First-principles data

r2SCAN+SOC run on Mo2ZrCN2 (P3m1) finished: volume = 10.9 Å³ per atom
WC run on tantalum metal (Ta) (Im-3m) finished: D(E) averaged from about 0.4 eV below to about 0.4 eV above EF = 1.282 states/eV per atom
WC run on AgIr (P4/mmm) finished: magnetic moment per atom = 0.00 μB per atom
DFT (r2SCAN) run on V3Co (Pm-3n) finished: formation energy per atom = -0.17 eV/atom